First-principles data

When In3AsSe3 (Pm) is calculated with G0W0 with spin-orbit coupling, the calculated Eg is 1.30 eV.